## PdPtSn8 [C222]
DFT-r2SCAN results
mean bond length at the Pd site for 8-fold coordination: 2.808 Å